Ba2WO3F4 in Cc
functional: hybrid DFT (HSE06)
electronic contribution to the dielectric constant: 2.88
refractive index n: 1.70
linear birefringence: 0.113
below-gap reflectance: 0.067
αe: 14.5 Å³ per formula unit